Task: estimate the PBEsol ΔSCF on r2SCAN+rVV10 geometries result for a Co atom (bonded to 3 C and N, and to Si and Ni of the surface) of intact adsorbed Co(CO)3(NO) on bare NiSi(010), in the setting Pnma, whose b is the shortest axis (coverage 0.89 per nm²) (remark: not checked against measurements; the thin slab distorts; the surface is metastable, as it has a lower form; partly dissociated, with a bond stretched by over 18%; a bond of the surface opens; less sure for a transition metal in a compound).
Answer: ΔBE(Co 2p3/2) vs. Co bonded to N and 3 C in Co(CO)3(NO)(g) (adsorbate-free surface work function added) -3.24 eV

Q: What does harmonic transition-state theory on RPBE//rev-vdW-DF2 give for scission of SiFI2* into SiFI* and I* on the (100) face of the δ phase of Ni2Si terminated by Ni (axes b < a < c) (remark: no saddle, as the path falls straight to the products)?
A: The log₁₀ of the forward rate constant k_f (s⁻¹) at 200 °C is 11.0, the log₁₀ of the forward rate constant k_f (s⁻¹) at 300 °C is 11.2 and the log₁₀ of the forward rate constant k_f (s⁻¹) at 400 °C is 11.4.

Q: What does HSE06 on r2SCAN geometries give for an O atom (bonded to 1 In, 1 Ga and 2 Zn at 1.94 to 2.19 Å) in amorphous In-Ga-Zn-O (In:Ga:Zn = 3:1:2) (pristine, quenched model 2) (remark: such values missed their lab check; a learned potential made the glass)?
A: The NQCC C_Q for ¹⁷O is -3.74 MHz.

Task: estimate the transition-state theory on r2SCAN+rVV10 result for the reaction Mo(C6H6)2 → C12H11Mo* + H* (by C-H scission, on the surface's metal atoms) at a full inhibitor layer of bis(dimethylamino)dimethylsilane (bound by SiMe2(NMe2)2 → SiC4H12N* + C2H6N*; 1.1 per nm²), less one molecule per cell, on clean (100)-oriented TiN surface (1.78 nm² supercell, gas pressure 10 Pa) (remark: not checked against measurements; its electronic state is in doubt; with estimated vibrations).
Answer: Arrhenius E_a of the reaction from the adsorbed state at 250 °C 1.47 eV, log10(A / s⁻¹) for the reaction from the adsorbed state at 250 °C 12.7, log10(k/s⁻¹) from the adsorbed state at 250 °C -1.4 and log10(k_rev/s⁻¹) at 250 °C 2.8

Task: estimate the ωB97M-V without VV10//ωB97X-D3(BJ) result for gaseous AlCl(NMe3) (name: chloro(trimethylamine)aluminium) (remark: not checked against measurements).
Answer: mean static electronic polarizability ⟨α⟩ 15.7 Å³

Q: What does LDA give for tetragonal (P42/nmc) Hf0.5Zr0.5O2 with Al on 6.25% of the cation sites and compensating vacancies on 1.56% of the O sites (clamped to the polar phase's (111) plane at -1% biaxial strain, in its own lowest orientation, one quasi-random Hf15Zr15Al2O63 cell) (remark: not checked against measurements; the tetragonal cell is distorted, and is tetragonal only on average)?
A: The minimum pseudocubic lattice parameter is 5.005 Å, the intermediate pseudocubic lattice constant is 5.025 Å and the longest edge of the pseudocubic cell is 5.113 Å.

Task: estimate the PBE0-D3(BJ)/SMD//B3LYP-D4 with 12 explicit outer waters result for the loss of H⁺ from [Ni(NH3)3(H2O)3]²⁺ to form [Ni(NH3)3(OH)(H2O)2]⁺ in aqueous solution (remark: the same calculation in ωB97M-V/SMD missed its lab check; the method's mean absolute error on like measurements is 2.2 log units).
Answer: pKa (25 °C) 8.1

Q: What does LAK on r2SCAN geometries give for an O atom (neighbours Zn at 1.90 Å (which has 4 O), In at 2.08 Å (4 O), Zn at 2.16 Å (4 O), In at 2.23 Å (5 O); 3.98 Å from the defect) at an O vacancy (charge +2; the missing O was bonded to 3 In and 1 Zn; nearest metals In at 2.4 Å, In at 2.6 Å, Zn at 2.8 Å, In at 3.2 Å and Zn at 3.3 Å) in amorphous InGaZnO4 of low density (5.24 g/cm³) (remark: such values missed their lab check; a learned potential made the glass; includes a lasting rearrangement of the glass)?
A: The NQCC C_Q for ¹⁷O is 3.33 MHz and the asymmetry parameter of the nuclear quadrupole interaction is 0.54.

Q: What does r2SCAN+rVV10 give for the 180° domain wall on the (11-20) plane in wurtzite Al0.833Mg0.083Ti0.083N ({11-20} inversion domain boundary, 240 sites, one random draw of the alloy disorder)?
A: The cell length a (monodomain) is 3.144 Å and the monodomain lattice parameter c is 4.990 Å.

Q: What does rev-vdW-DF2 give for the band of the O-H stretch of OH bonded to Ge (4 modes per cell) at the reacting site before the step O-H* + HfCl4 → O-HfCl3* + HCl on Ge(100)-(2×1) with coadsorbed OH and H (one pair per dimer, all OH along one edge of the dimer row) (1.3 nm² per periodic cell)?
A: The d_avg of the bonds involved in the stretching mode is 0.976 Å.

Task: estimate the RPBE on r2SCAN geometries result for interstitial Bi in amorphous W2N (geometry-optimized from the largest cavities, site average) (remark: not checked against measurements; a learned potential made the glass).
Answer: solution energy relative to bulk Bi 2.11 eV

Q: What does TASK on r2SCAN geometries give for 3C-SiC (space group F-43m) doped with 1.5×10²¹ cm⁻³ P occupying 3.12% of the C sites (periodic dopants in the neutral charge state, lattice vectors of the r2SCAN-relaxed undoped host, spin-orbit effects omitted) (remark: not checked against measurements)?
A: The ΔE_VBM (doped minus undoped, host cores aligned) is -0.006 eV, the band-unfolding weight of the VBM state is 97 %, the proportion of the VBM wavefunction residing on P is 4.6 %, the CBM shift upon doping, with host-core alignment is -0.144 eV, the spectral weight retained by the conduction band edge is 99 % and the P contribution to the conduction band minimum is 3.2 %.

Task: estimate the transition-state theory on rev-vdW-DF2//r2SCAN+rVV10 result for the reaction Ru(tmm)(CO)3 → Ru(tmm)(CO)3* (between the inhibitors; Ru(tmm)(CO)3 = tricarbonyl(trimethylenemethane)ruthenium) at a full inhibitor layer of butylamine (bound by BuNH2 → C4H10N* + ½ H2; 2.5 per nm²) on Ru (0001), bare (1.57 nm² supercell, gas pressure 10 Pa) (remark: not checked against measurements; from a constrained structure, not a true saddle; the inhibitors move aside, over an unknown barrier; the top may be a constrained point on the way into the layer; with estimated vibrations).
Answer: lg(r_net / s⁻¹) per site, competing pathways excluded, T = 150 °C -8.9, lg(r_net / s⁻¹) per site, competing pathways excluded, T = 250 °C -7.4 and lg(r_net / s⁻¹) per site, competing pathways excluded, T = 350 °C -6.3

Q: What does DD-r2SCAN give for the Bi–Zn complex (Bi(Si)–Zn(Si)) in Si (M_tot = 1 μ_B at q = 0, M_tot = 0 μ_B at q = -1) (remark: such values missed their lab check)?
A: The reorganization energy in charge state 0, from the optimized geometry of charge state -1 is 0.06 eV, the HR factor, q = 0, starting at the q = -1 geometry is 2.7, the energy of the effective phonon mode at charge 0, 1D configuration coordinate for the 0/-1 transition is 22 meV, the reorganization energy in charge state -1, from the optimized geometry of charge state 0 is 0.11 eV, the HR factor, q = -1, starting at the q = 0 geometry is 4.2 and the energy of the effective phonon mode at charge -1, 1D configuration coordinate for the 0/-1 transition is 26 meV.

Q: What does PBE0-D3(BJ)//ωB97X-D3(BJ) give for the gas-phase dissociative electron attachment e⁻ + Au(PF3) → Au⁻ + PF3 (remark: not checked against measurements)?
A: The reaction threshold energy from thermochemistry at 0 K is -1.24 eV.

Q: What does r2SCAN give for S substituting for Rh at the unstable stacking fault for 1/6[11-2] slip on (111) in Rh [No. 225] (remark: not checked against measurements; a lower structure may be missing)?
A: The ΔE_seg (site adjacent to the fault plane, nearest position, negative = segregation favored) is -0.358 eV and the Δγ per 1% of sites (dilute random solution estimate) is -26.4 mJ/m².

Task: estimate the PBE0-D3(BJ)/SMD//B3LYP-D4 result for the aqueous-phase scission of the Si-C linkage by HF2⁻ in the SiF3-CH3 cluster representing an organosilicate low-κ dielectric (2 extra explicit H2O, [etchant] = 1 M, associative pathway) (remark: this method missed its lab check; the change with temperature is unreliable).
Answer: lg(k/s⁻¹) per bond from Eyring theory at 80 °C and c(etchant) = 1 mol/L -7.0

Task: estimate the HSE06 result for an O vacancy with added H near the interface of amorphous Al2O3 on amorphous In3GaZn2O8 (1.3 Å into the amorphous Al2O3 from interface 1) (remark: one site in one model; one charge is only metastable; the passivant doesn't stay bonded at the defect; includes a wider rearrangement of the stack; its depth differs with its charge; this method missed its lab check).
Answer: Fermi level above the amorphous In3GaZn2O8 VBM at which charge states +3 and +1 have equal formation energy 2.98 eV

Q: What does RPBE ΔSCF on r2SCAN+rVV10 geometries give for a C atom (in C8H13Pt; bonded to 3 H and Pt) of reacted Pt(MeCp)Me3 (split into C8H13Pt (on W) and CH3 (on W)) on bare (110)-oriented tungsten surface (surface coverage 0.88 nm⁻²) (remark: its lab check passed, but had no case like this; other products may be lower)?
A: The C 1s core-level binding energy (CLBE, Fermi-level reference, aligned to one measured peak) is 283.32 eV.

Task: estimate the optB88-vdW//rev-vdW-DF2 result for the reaction CCCCC* → CCC* + C2* on Al-terminated RuAl(100) (remark: the same calculation in rev-vdW-DF2 missed its lab check).
Answer: activation barrier relative to the adsorbed reactant 1.60 eV

Task: estimate the ωB97M-V/SMD//B3LYP-D4 result for the third transition state in the aqueous cleavage of the Si-Ge bond of SiH(SiH3)2-GeH3 (a cluster model of SiGe) by F⁻ (3 further explicit waters, etchant at 1 mol/L, associative path; at this point: Si-O forms and H transfer).
Answer: partial charge on the central Si from IAO population analysis 0.74 e, IAO atomic charge on the departing Ge atom -0.12 e and Wiberg bond order of the Si–O bond being formed 0.39

Task: estimate the r2SCAN + Boltzmann transport with a constant mean free path result for intermetallic K6ZnBi5 [No. 59] (r2SCAN-optimized geometry with lattice parameters a < c < b) (remark: this method missed its lab check; without dispersion, so weakly bound layers or chains may lie too far apart; its Fermi surface is small, so slight doping could change this greatly; the mean Hall coefficient's sign depends on the scattering that is assumed; so anisotropic that a polycrystal's value can lie far from the mean; numerically unsure, as it hardly conducts in one direction).
Answer: ordinary low-field Hall coefficient R_H for B ∥ a at 295 K (negative for electrons) 455 ×10⁻¹⁰ m³/C, ordinary Hall effect (OHE) coefficient in a weak b-axis magnetic field at 295 K (negative for electrons) 66.5 ×10⁻¹⁰ m³/C, R_H (ordinary, B → 0, B ∥ c, T = 295 K, negative if electron-like) 43.4 ×10⁻¹⁰ m³/C and direction-averaged ordinary low-field Hall coefficient R_H at 295 K (negative for electrons) 188 ×10⁻¹⁰ m³/C

Q: What does DD-RSH-CAM give for S replacing O in sinoite (Si2ON2)?
A: The distance between S and its nearest neighbor Si in the -2 charge state is 2.20 Å and the sulfur displacement from the lattice site in the -2 charge state is 1.74 Å.

Task: estimate the DD-r2SCAN result for Ge on Al's site next to interstitial N in wurtzite AlN [P63mc] (in its lowest form at each charge) (remark: not checked against measurements).
Answer: relaxation volume at charge +1, Fermi level at the top of the valence band 11.6 Å³, relaxation volume of the defect with charge +1, electron chemical potential at the CBM 18.6 Å³, linear strain dependence of the formation energy under in-plane biaxial tension on (001), defect charge +1, Fermi level pinned at the valence band edge -223 meV/%, strain sensitivity of the defect formation energy under [100] uniaxial tensile stress, signed minimum over orientations (q = +1, Fermi level at VBM) -113 meV/% and maximum strain derivative of the defect formation energy over orientations, uniaxial tension along [100], charge state +1, Fermi level at the VBM -12 meV/%